First-principles data

According to PBEsol on HSE06 geometries, the Cl(O)-Ta(Zr) complex in monoclinic ZrO₂ (charge +1, spin 1/2, on the O site with 3 Zr at a mean 2.09 Å, about C1 symmetry, nucleus: Zr with 7 O at 2.05 to 2.26 Å, 3.49 Å from the atom with the most spin) (remark: not checked against measurements) has a ⁹¹Zr quadrupole coupling constant C_Q of -21.4 MHz.
According to r2SCAN on HSE06 geometries, Al on Hf's site next to Ti on Hf's site in HfZrO4 [Pc] (polar orthorhombic phase, Hf and Zr in alternate (001) planes, charge -2, spin 1/2, about C1 symmetry, nucleus: Zr with 7 O at 2.05 to 2.24 Å, 3.39 Å from the atom with the most spin) (remark: not checked against measurements) has a ⁹¹Zr quadrupole coupling constant C_Q of 15.3 MHz.